Simulation summary

r²SCAN predicts that rhombohedral nickel subsulfide has an imaginary part of the dielectric constant due to interband transitions at 0.5 eV of 30, an imaginary part of the dielectric constant due to interband transitions at 0.75 eV of 65, an imaginary part of the dielectric constant due to interband transitions at 1 eV of 56, an imaginary part of the dielectric constant due to interband transitions at 1.25 eV of 35, an imaginary part of the dielectric constant due to interband transitions at 1.5 eV of 28 and an imaginary part of the dielectric constant due to interband transitions at 2 eV of 14.
r²SCAN gives orthorhombic Sc5Rh6Sn [Cmmm] a DOS at EF with SOC of 0.41 per eV per atom.
r²SCAN gives UNiC2 [P4/nmm] a main component Vzz of the EFG tensor at Ni of -2.77 ×10²¹ V/m², a nickel electric field gradient (EFG) asymmetry parameter of 0.00, a Ni quadrupolar coupling magnitude of 10.9 MHz and a position of the highest-frequency peak in the nickel NQR spectrum of 5.43 MHz.
HSE06 gives tetragonal Ba2GaMoO6 [I4/mmm] a computed VBM–CBM gap of 1.55 eV.